DFT results

Within DFT (r2SCAN), Ni2GeSi (Cm) is found to have a calculated band-gap energy of 0.0 eV.